DFT results

AlCl3 adsorbed on the hydroxylated bixbyite In2O3 (111) surface (3.4 bridging OH nm⁻²), molecularly adsorbed at 0.56 per nm²
functional: r2SCAN+rVV10
remark: not checked against measurements; at best metastable, as a reacted form is lower in r2SCAN+rVV10
E(adsorbate/surface) − E(surface) − ½E(Al2Cl6): -2.55 eV

reaction Al(N(CH3)2)2* → Al(N(CH3)2)* + N(CH3)2* on Al-terminated RuAl(100)
functional: harmonic transition-state theory on optB88-vdW//rev-vdW-DF2
remark: the same calculation in rev-vdW-DF2 missed its lab check on barriers
decadic logarithm of the forward rate coefficient in s⁻¹ at 200 °C: 3.8
decadic logarithm of the forward rate coefficient in s⁻¹ at 300 °C: 5.5
decadic logarithm of the forward rate coefficient in s⁻¹ at 400 °C: 6.6
log10 of the reverse rate constant in s⁻¹ at 300 °C, per site at unit coverages: 9.3

H-Si(100)(2×1) with one Si-H bond on each dimer atom, one impact of a neutral 25 eV Ar atom, incident along the normal, on a line that passes 0.35 Å from H 1.4 Å above the top and 0.28 Å from Si at the top, slab at 0 K, at the moment of the greatest force on the projectile
functional: RPBE on r2SCAN geometries
remark: not checked against measurements; one trajectory, not a mean
potential energy V (zero for the slab at rest with the projectile far away): 11.08 eV

hydrogen interstitial (H_i) in amorphous In-Ga oxide with In:Ga = 1:2, mean over samples, Fermi level at the conduction band minimum, against ½H2
functional: DD-PBE0
remark: a learned potential made the glass; not checked against measurements
E_f at the most stable site (q = +1): -0.44 eV
formation energy at the most stable site in charge state -1 (hydride only at charge -1): 0.15 eV

isolated Ni⁰–Cu⁰ atom pair, lowest unrestricted SCF solution located
functional: scalar-relativistic r2SCAN
net number of unpaired electrons at 0.25 Å: 3
net number of unpaired electrons at 0.3 Å: 1
net number of unpaired electrons at 0.35 Å: 1
net number of unpaired electrons at 0.4 Å: 1
net number of unpaired electrons at 0.45 Å: 1
net number of unpaired electrons at 0.5 Å: 1

bare α-Al2O3(1-102), recoil ejection of O from the surface, O knocked outward at 0° to the surface normal, no atom higher, 3 O-Al bonds to the substrate, 1.22 nm² supercell at 0 K
functional: r2SCAN
mean length of its O-Al bonds to the surface (before the kick): 1.84 Å
initial Bader charge of the O recoil atom: -1.64 e
avg. Bader charge (bonded Al neighbors, pre-kick): 2.49 e

freestanding (111)-oriented monoclinic HfO2 (P21/c) thin film with a thickness of 3 cation layers, in-plane lattice constants optimized, areas taken before relaxation, unpassivated
functional: r2SCAN on r2SCAN+rVV10 geometries
remark: not checked against measurements
surface energy γ (mean of both faces): 1.38 J/m²
E_rel (reference: bulk monoclinic P21/c): 696.5 meV per cation
magnitude of the vacuum-level step across the film: 0.00 eV

adsorbed N atom on the Pt(111) surface, N at its most stable site, 2.1 atoms/nm²
functional: BEEF-vdW on rescaled rev-vdW-DF2 geometries
remark: the same calculation in rev-vdW-DF2 missed its lab check on pure metals
binding energy of N to the surface with respect to gaseous NH3 minus 3/2 H2 (negative when exothermic): 1.17 eV

4H-silicon carbide, nitrogen interstitial, 4H host, defect with charge 0 and Cs point-group symmetry
functional: HSE06 at r2SCAN's lattice
length of the defect's N-C bond: 1.373 angstrom

tungsten (110) surface with an ordered (2×1) oxygen adlayer in three-fold hollows at half-monolayer coverage, (cyclopentadienyl)tris(dimethylamido)hafnium adsorbed, 1.13 nm² of surface per supercell
functional: r2SCAN+rVV10
remark: crowded by its periodic images
change in the cell's dipole moment on adsorption (positive if its positive end points outward): 0.90 e Å
ΔΦ: -1.46 eV
ΔZPE for adsorption: 0.24 eV
entropy of adsorption in the harmonic approximation at 250 °C and 1 bar: -309 J/(mol K)

amorphous ternary oxide containing indium and zinc in a mole ratio of 5 to 1, O atom (bonded to 3 In and 1 Zn; to 4 In and 1 Zn without the defect; 3.32 Å from the defect) at an O vacancy (charge 0; the missing O was bonded to 4 In; nearest metals In at 1.8 Å, In at 2.0 Å, In at 2.8 Å, In at 2.8 Å and In at 3.7 Å)
functional: LAK on r2SCAN geometries
remark: such values missed their lab check; a learned potential made the glass; the structure isn't a minimum in HSE06; it may ionize in a larger cell; includes a lasting rearrangement of the glass
oxygen-17 quadrupolar coupling C_Q: -1.72 MHz

aqueous [CoCl(OH)(H2O)3], trigonal bipyramidal, quartet
functional: ωB97M-V/SMD//B3LYP-D4 with no outer waters
intrinsic atomic orbital (IAO) charge of the Co atom: 1.35 e
IAO charge q(Cl) of the ligand atom: -0.80 e
IAO charge per coordinated H2O (avg.): 0.07 e
IAO charge on the hydroxide ligand: -0.77 e
max q_IAO(H): 0.437 e
atomic spin population of cobalt: 2.75

gas-phase dissociative ionization e⁻ + GeMe3(Me-amd) → GeMe2(Me-amd)⁺ + CH3 + 2 e⁻, Me-amd: N,N'-dimethylacetamidinato
functional: ωB97M-V//ωB97X-D3(BJ)
remark: not checked against measurements
thermochemical reaction threshold ΔE(0 K): 7.69 eV

amorphous In-Ga-Zn oxide (In:Ga:Zn = 1:1:4), Zn atom (bonded to 4 O; 3.82 Å from the defect) at an O vacancy holding one H (charge -1; as H on metal; the missing O was bonded to 1 In, 1 Ga and 2 Zn; nearest metals Zn at 1.6 Å, In at 1.6 Å, Zn at 2.1 Å, Zn at 2.4 Å and Ga at 2.9 Å)
functional: HSE06 on r2SCAN geometries
remark: such values missed their lab check; a learned potential made the glass; it may ionize in a larger cell; metals trap two of the electrons, and in HSE06 such forms are almost never as stable as charge +1
⁶⁷Zn quadrupole coupling C_Q (eQV_zz/h): -15.7 MHz

β-Si3N4 (P63/m), Ge on Si's site next to O on N's site, charge 0, spin 1/2, on the N site with 3 Si at a mean 1.73 Å, about Cs symmetry, nucleus: O with 2 Si at 1.64 Å, part of the defect, 3.21 Å from the atom with the most spin
functional: DD-PBE0 on HSE06 geometries
remark: this charge is never the stable one
isotropic hyperfine parameter a for ¹⁷O: 0.33 MHz
¹⁷O anisotropic hfi parameter (A∥ − a)/2: -0.13 MHz
¹⁷O quadrupolar coupling constant CQ: -5.65 MHz
spin-up minus spin-down electron count in the atom's Voronoi cell: 0.000 electrons

corundum-type gallia, carbon dopant on an oxygen site, charge state +4, off-site C (interstitial–vacancy-like), free-carrier scattering neglected, defect concentration 1×10²⁰ cm⁻³
functional: HSE06 (partly with r2SCAN force constants) + T-matrix and Boltzmann transport
remark: the same calculation in r2SCAN missed its lab check on dopants that give free carriers
average phonon-defect relaxation rate 1/τ at 1.5 THz, mass mismatch only: 0.00070 ns⁻¹
average phonon-defect relaxation rate 1/τ at 2 THz, mass mismatch only: 0.0021 ns⁻¹
average phonon-defect relaxation rate 1/τ at 3 THz, mass mismatch only: 0.0091 ns⁻¹
average phonon-defect relaxation rate 1/τ at 4 THz, mass mismatch only: 0.020 ns⁻¹
average phonon-defect relaxation rate 1/τ at 6 THz, mass mismatch only: 0.016 ns⁻¹
average phonon-defect relaxation rate 1/τ at 8 THz, mass mismatch only: 0.37 ns⁻¹

amorphous In-Ga-Zn-O (In:Ga:Zn = 2:1:2), O atom (bonded to 3 In and 1 Zn at 2.03 to 2.27 Å), defect-free quenched configuration #4
functional: r2SCAN with semicore states
remark: such values missed their lab check; a learned potential made the glass
oxygen-17 quadrupolar coupling C_Q: -3.08 MHz

gaseous SnCpCl3, name: trichloro(cyclopentadienyl)tin
functional: ωB97X-D3(BJ)
net Hirshfeld charge on the Sn atom: 0.54 e
Hirshfeld partial charge on the cyclopentadienyl (Cp) ligand: 0.00 e
algebraically smallest Hirshfeld charge of an individual chlorine atom: -0.18 e
most positive chlorine Hirshfeld atomic charge: -0.17 e

metathesis reaction SiCl4 + BH3 → SiHCl3 + BH2Cl in the gas phase
functional: transition-state theory with Eckart tunneling on r2SCAN-D4//ωB97X-D3(BJ)
remark: not checked against measurements
log10 of the high-pressure-limit rate constant (cm³ molecule⁻¹ s⁻¹) at 100 °C: -19.7
log10 of the high-pressure-limit rate constant (cm³ molecule⁻¹ s⁻¹) at 200 °C: -18.3
log10 of the high-pressure-limit rate constant (cm³ molecule⁻¹ s⁻¹) at 300 °C: -17.3
log10 of the high-pressure-limit rate constant (cm³ molecule⁻¹ s⁻¹) at 400 °C: -16.6

Si32P4O74 model of phosphosilicate glass with one phosphorus atom per eight silicon atoms, reaction P-O + NH3 → P-NH2 + H-O of one molecule with one P-O bond, for one 1.59 Å P–O bond chosen for its low-energy transition state, attacked P coordinated by 4 O, leaving O by 2 P, P–O–P angle 132°
functional: r2SCAN on r2SCAN+rVV10 geometries
remark: the same calculation in r2SCAN+rVV10 missed its lab check on reaction energies; the glass is a bond-switching model
E(product) − E(empty glass) − E(free molecule): 0.17 eV

hydroxylated α-cristobalite SiO2(101) with 4.9 single silanols per nm², reaction O-Si(OEt)3* → O-Si(OH)(OEt)2* + CH2=CH2 (alkene elimination; following O-H* + Si(OEt)4 → O-Si(OEt)3* + EtOH; the grafted Si is bonded to one O of the surface), slab model with a 1.63 nm² lateral cell
functional: ωB97M-V//r2SCAN+rVV10 with a CCSD(T) cluster correction
remark: not checked against measurements
activation barrier: 2.47 eV
Ea,rev (from adsorbed products): 1.87 eV

reaction of H3O⁺(aq) with the SiO2 model cluster SiF3-OSiF3 that hydrolyzes the Si–O bond, 3 added explicit waters, c(etchant) = 1 mol/L, along the associative path
functional: r2SCAN-D4/SMD//B3LYP-D4
remark: this method missed its lab check; probably too high, as the hydronium must stay beside the bond
Gibbs free energy barrier at 25 °C (largest rise from the reactants or any preceding minimum): 58.0 kJ mol⁻¹
per-bond log10 TST rate (rate in s⁻¹) for 1 M etchant at T = 25 °C: 2.6

one Co atom on free-standing pristine hexagonal bilayer SiO2, where it lands
functional: r2SCAN+rVV10
Bader effective charge of Co, positive for electron loss: 0.16 e
Hirshfeld spin moment of Co: 2.53 μB
total magnetic moment: 3 μB
shortest Co–O distance d_min: 2.88 angstrom
shortest Co–Si distance d_min: 3.17 angstrom

AlBr2 adsorbed on Al/Sc-terminated Al3Sc(111)
functional: optB88-vdW//rev-vdW-DF2
remark: the same calculation in rev-vdW-DF2 missed its lab check
formation energy referenced to solid Al and gas-phase HBr and H2: -3.60 eV

a Si dangling bond (backed by three C) near the interface of nitrided SiO2 on the polar faces of 4H-SiC, 0.7 Å into the 4H-SiC from interface 1, the Si face, (0001), of 4H-SiC against nitrided SiO2, total charge 0, reaction: Si• + H2 → Si-H + H
functional: r2SCAN+rVV10
remark: one path at one site in one model; the end was held apart, and is no minimum; the same calculation in HSE06 missed its lab check
ΔEFS vs. DB⁰ + H2(g): 0.64 eV

surface reaction NH2N_ads → NH2_ads + N_ads on single-crystal Ru(10-15)
functional: harmonic transition-state theory on RPBE//rev-vdW-DF2
decadic logarithm of the forward rate coefficient in s⁻¹ at 200 °C: 11.1
decadic logarithm of the forward rate coefficient in s⁻¹ at 300 °C: 11.4
decadic logarithm of the forward rate coefficient in s⁻¹ at 400 °C: 11.7
log10 of the reverse rate constant in s⁻¹ at 300 °C, per site at unit coverages: -9.0

metathesis reaction MoCl4 + Zn(C2H5)2 → Mo(C2H5)Cl3 + Zn(C2H5)Cl in the gas phase
functional: ωB97M-V//ωB97X-D3(BJ)
remark: not checked against measurements
ΔHr(T = 298 K): -70.0 kJ mol⁻¹
Gibbs free energy of reaction at 100 °C and 1 bar: -74.6 kJ mol⁻¹
Gibbs free energy of reaction at 200 °C and 1 bar: -75.9 kJ mol⁻¹
Gibbs free energy of reaction at 300 °C and 1 bar: -77.4 kJ mol⁻¹
Gibbs free energy of reaction at 400 °C and 1 bar: -78.8 kJ mol⁻¹

Pca2₁ ZrO2 with 6.25% Ge on the cation sites, coherently strained (001) film, +1% biaxial, disorder represented by one Zr30Ge2O64 quasirandom cell, single ferroelectric domain, 1-axis long, 3-axis parallel to the fluorite-referenced polarization
functional: r2SCAN
remark: not checked against measurements
effective d33 of a film clamped by its substrate, along the film normal: -5.58 pm/V

AlB2-type scandium diboride, single-crystalline, specularity parameter p = 0, average over crystal orientations
functional: RPBE + a Boltzmann size-effect model
remark: not checked against measurements; its bulk resistivity comes from a calculation that missed its lab check
ρ(295 K) of a square wire, w = h = 5 nm: 28.5 μΩ cm
ρ(295 K) of a square wire, w = h = 10 nm: 18.4 μΩ cm
ρ(295 K) of a square wire, w = h = 20 nm: 13.3 μΩ cm
ρ(295 K) of a square wire, w = h = 50 nm: 10.2 μΩ cm

HCl-induced splitting of the Si–N bond in a water-solvated silicon nitride cluster (Si(OH)3-N(SiH3)2), 3 extra explicit H2O, [preassociated etchant] = 1 M, direct route, no adduct
functional: LC-ωPBE-D3(BJ)/SMD//B3LYP-D4
remark: this method missed its lab check
Gibbs free energy of association of the separated reactants into the reactant complex at 25 °C: 17.4 kJ mol⁻¹
Gibbs free energy of the transition state (Si–Cl formation, Si–N cleavage) relative to the separated reactants at 25 °C: 59.7 kJ mol⁻¹
G_rel of the product complex (25 °C, reference: infinitely separated reactants): 22.0 kJ mol⁻¹

the aqueous cleavage of the Ge-O bond of Ge(GeH3)3-OH (a cluster model of germanium) by H2O2 (keeping its O-O bond), 3 further explicit waters, etchant at 1 mol/L, associative path
functional: r2SCAN-D4/SMD//B3LYP-D4
remark: this method missed its lab check; the change with temperature is unreliable
per-bond log10 TST rate (rate in s⁻¹) for 1 M etchant at T = 80 °C: -1.6

(010) YF3, reaction Y* + 3 F* + Hacac(g) → Y vacancy + YF2(acac)(g) + HF(g) at a top Y atom (originally bonded to 8 F), periodic surface cell, 1.66 nm² in area
functional: HSE06-D3(BJ)//r2SCAN+rVV10
remark: r2SCAN+rVV10 missed its lab check on which materials etch
ΔE_overall per atom removed: 5.11 eV